1. ordered NbAs0.5P0.5 [Imm2, #44], uniaxial strain ε = +1.5% along [010]: GGA-PBEsol electronic density of states near the Fermi level (within about 0.2 eV) 0.175 states/eV per atom, ΔE vs. the undeformed cell 2.268 meV atom⁻¹, uniaxial stress (+ tensile, − compressive) 3.157 GPa